Li$_3$CaMnN$_3$ (R$\bar{3}$)
functional: r2SCAN meta-GGA
shear modulus: 71 GPa
Young's modulus: 171 GPa

Ni3(PO4)2 (P21/c)
functional: r2SCAN meta-GGA
shear modulus: 43 GPa
Young's modulus: 111 GPa